[r2SCAN+D3(BJ)-ATM] tetragonal InSb2O4Br (P4/mmm, no. 123), selenium atom occupying a bromine lattice site, 1 in 4 (remark: doubtful): total magnetic moment per cell = 0.337 Bohr magnetons, highest spin magnetic moment among all atomic sites = 0.192 Bohr magnetons
[r2SCAN] tetragonal MgCd4O5 (001) (I4/m, no. 87), 4.6 Å film: γ_surf = 0.78 J/m²
[r2SCAN-L] rhombohedral Hf6TiN7 (R-3m, no. 166) (remark: doubtful: it includes the strain energy of another functional's geometry): formation energy = -1.86 eV/atom
[r2SCAN] cubic Zr7In (Fm-3m, no. 225), neutral zirconium-on-indium antisite defect, 32-atom cell: mean outward relaxation of the nearest neighbours around the defect = 0.032 Å, largest host-atom relaxation distance = 0.032 Å